DFT results

A neutral In vacancy in orthorhombic InAl$_4$N$_5$ (Imm2) (50-atom cell) was studied in GGA-PBEsol, where its net spin magnetisation per cell equals 3 μ_B and its largest on-site spin moment equals 0.513 μ_B.